| Formula | Symmetry | Theory | Result |
|---|---|---|---|
| ErBi | Fm-3m | r²SCAN+rVV10 | interband contribution to ε2 at 3 eV 13; interband contribution to ε2 at 5 eV 10 |
| BaYIn2 | P4/mmm, #123 | r2SCAN meta-GGA | real relative permittivity (n² − k²) at 633 nm -6.7; Im(ε) at 633 nm 24 |
| Ni4AuGa3 | P4/mmm, #123 | r2SCAN meta-GGA | bare Drude plasma energy 5.30 eV; lowest principal unscreened plasma frequency 5.24 eV; lowest plasmon energy ħω_pl 15.00 eV; Q_LSP (−ε′/ε″) at 633 nm 0.31; solar absorptance αs (opaque) 39 %; luminous transmittance of a 10 nm thick film 33 % |
| LaTaN2 | R-3m, #166 | r2SCAN meta-GGA | ωp 5.37 eV; rms band velocity at the Fermi level 6.49 ×10⁵ m/s; figure of merit ρ0λ 12.3 ×10⁻¹⁶ Ω m²; ωp,min 4.69 eV; maximum plasma frequency 6.52 eV; ρλ along the most favorable axis 9.06 ×10⁻¹⁶ Ω m² |
| Zr5Ga2Sn | I4/mcm, #140 | r2SCAN meta-GGA | density of states at the Fermi level 0.68 per eV per atom |
| Ba5Cr3O13 | P2_1, #4 | r²SCAN+U shifted to the HSE06 gap | refractive index n (λ → ∞) 2.03; electronic part of the relative permittivity (εel) 4.11; index of refraction n for 589 nm light 1.87; birefringence in the long-wavelength limit 0.125; birefringence (λ = 589 nm) 0.302; absorption threshold for vertical transitions at α = 1 μm⁻¹ 1.71 eV |
| Sr2Au4InSi3 | P-4m2 | r2SCAN meta-GGA | ωp 5.33 eV; rms band velocity at the Fermi level 7.72 ×10⁵ m/s; figure of merit ρ0λ 13.9 ×10⁻¹⁶ Ω m²; ωp,min 4.95 eV; maximum plasma frequency 5.52 eV; ρλ along the most favorable axis 12.8 ×10⁻¹⁶ Ω m² |
| Hf3PdPt2Zn2Al | Amm2, #38 | r2SCAN meta-GGA | EFG Vzz (Pd) 5.17 ×10²¹ V/m²; Pd quadrupolar asymmetry parameter ηQ 0.71; absolute value of eQV_zz/h at the palladium nucleus 82.5 MHz; Pd NQR frequency ν_NQR (highest line) 22.9 MHz; EFG Vzz (Zn) 2.29 ×10²¹ V/m²; Zn quadrupolar asymmetry parameter ηQ 0.94 |
| Hf2Ta3Ge4 | P2_1/c, #14 | r2SCAN meta-GGA | shortest Ge–Ge distance 2.57 Å; Ta–Ge nearest-neighbor distance 2.57 Å; Hf–Ge nearest-neighbor distance 2.75 Å |
| LiBa4Tl3 | R-3m, #166 | r2SCAN meta-GGA | Ba–Tl nearest-neighbor distance 3.64 Å; Li–Ba nearest-neighbor distance 3.75 Å |
| Ta6W5Ir | Immm, #71 | r2SCAN meta-GGA | real relative permittivity (n² − k²) at 633 nm -2.8; Im(ε) at 633 nm 25 |
| IrPdZnAl | P4mm, #99 | r2SCAN meta-GGA | 5d orbital population per Ir atom (occupied states) 8.3; occupied Ir 5d band center relative to the Fermi level -3.36 eV; 4d orbital population per Pd atom (occupied states) 9.4; occupied Pd 4d band center relative to the Fermi level -3.93 eV; 3d orbital population per Zn atom (occupied states) 10; occupied Zn 3d band center relative to the Fermi level -7.62 eV |
| CrPd4Pt3 | Immm, #71 | r2SCAN meta-GGA | shortest Pt–Pt distance 2.71 Å; Cr–Pt nearest-neighbor distance 2.72 Å; Cr–Pd nearest-neighbor distance 2.74 Å; shortest Pd–Pd distance 2.76 Å |
| Li2BiPuO6 | R-3, #148 | r²SCAN+U | largest sphere-integrated spin magnetic moment 1.32 μB |
| Mg4Mo3O12 | Pnma | r²SCAN+U | mh* along a 5.4 m_e |
| beta-strontium aluminate | P6_3, #173 | r2SCAN meta-GGA | E(VB) − E(VB−1) 0.00 eV |